How well do first-principles methods describe BaPaO3 (Pm-3m)?

Lattice constant a
- calculated, DFT (PBEsol): 4.44 Å
- measured: 4.45 Å (cubic perovskite)